Calculated properties

With DFT (r2SCAN), we obtain for a Ta dopant on a Sc site (TaSc) (8-fold site) in intermetallic Sc4Pt3Ag (R-3m) (1 of 16 replaced) a substitution energy E_sub of 1.8 eV.

With PET-OMat-S (machine-learned potential), we obtain for In substituting for Y in Y3ScO6 (R-3) (1 in 12) a substitution energy E_sub of 5.4 eV.

With DFT (PBEsol), we obtain for a Ge dopant on an Al site (GeAl) in intermetallic Y2CoAl (P4/mmm) (1 of 8 replaced) a substitution energy E_sub of -0.7 eV.

With DFT (r2SCAN), we obtain for a Sn dopant on a Mg site (SnMg) in ordered Mg0.5Zn0.5La2 (P4/mmm) (1 of 4 replaced) a substitution energy E_sub of -1.4 eV.